Computed values

| Crystal | Space group | System | Method | Surface energy σ [J m⁻²] |
|---|---|---|---|---|
| Y2TeSe (01-15) surface | R3m, No. 160 | - | r2SCAN | 0.69 |
| Pd3CaO4 (2 2 1) surface | Pm-3n, No. 223 | - | r2SCAN | 1.62 |
| Cd2Si2Sb3P (1 0 1) surface | C2, No. 5 | - | r2SCAN | 0.54 |
| Hg4TeS3 (0 1 0) surface | Pmn21, No. 31 | - | r2SCAN+rVV10 | 0.27 |
| magnesium scandium sulfide thiospinel (1 0 0) surface | - | - | r2SCAN | 0.62 |
| NiTc (0 0 1) surface | P4/mmm, No. 123 | - | r2SCAN | 2.87 |
| ZrCl4 (zirconium(IV) chloride) | P2/c, No. 13 | (1 1 0)-oriented surface | r2SCAN+rVV10 | 0.12 |
| In3CuCa2 (2 0 -1) surface | Cm, No. 8 | - | r2SCAN | 0.62 |